First-principles data

formula, space group, method, result
PbHgBr3, C2/m, optB86b-vdW, net magnetic moment μ 0.00 μ_B/atom
sodium thallide (NaTl), Fd-3m, r2SCAN, mass per unit volume 7.19 g/cc; E_compound − E_competing phases -16 meV/atom; cohesive energy of the solid 1.75 eV/atom; N(EF) 0.26 per eV per atom